Calculated properties

| crystal | symmetry | case | functional | remark | electron affinity [eV] | experiment |
|---|---|---|---|---|---|---|
| orthorhombic MgCoO2 | Pmn21 | (100) facet, slab thickness = 6.6 Å | PBE0 | not the ground state | 2.28 | - |
| Zn2CdS3 | Cmc21 | (100) surface, 5.9 Å film | r2SCAN | - | 3.55 | - |
| MgS | - | film with its surfaces parallel to the (001) planes, thickness of about 10 Å, with substitution of the outermost Mg by Ca | PBE+D3(BJ) | - | 1.87 | - |
| trigonal Ga2PSb | P3m1 | (11-20) facet, slab thickness = 4.1 Å | PBE | - | 3.60 | - |
| orthorhombic Si2CGe | Pmn21 | (100) facet, slab thickness = 12.4 Å | vdW-DF-C09 | - | 4.71 | - |
| wurtzite BN | - | (11-20) facet, slab thickness = 10.2 Å | HSE06@PBE | - | 2.10 | BN (cubic, F-43m): electron affinity -0.3 eV |
| InAlPAs | R3m | (11-20) surface, 8.1 Å film | HSE06@PBE | - | 3.75 | - |
| CuPt-ordered GaAlAs2 | - | (11-20) facet, slab thickness = 18.0 Å | HSE06@PBE | - | 3.98 | - |
| InSbSeTe2 | R3m | sheet, 1 layer | r2SCAN+D3(BJ) | doubtful | 5.18 | - |
| 2H-CuInO2 | P63/mmc | (11-20) facet, slab thickness = 8.3 Å | r2SCAN+D3(BJ) | - | 4.07 | - |
| orthorhombic GeSi7 | Cmm2 | (010) facet, H-terminated 19.0 Å slab | PBE | - | 3.94 | - |
| InSb-I | - | (110) facet, slab thickness = 9.2 Å | HSE06 | - | 3.58 | electron affinity 4.59 eV (single crystal, (110) face, photoelectric threshold minus gap) |